DFT results

At the r2SCAN-D4//ωB97X-D3(BJ) level, the gas-phase dissociative electron attachment e⁻ + MoO2H(iPr-amd) → MoO2H⁻ + iPr-amd (iPr-amd: N,N'-diisopropylacetamidinato) (remark: not checked against measurements) shows a thermodynamic threshold energy at 0 K of 2.37 eV.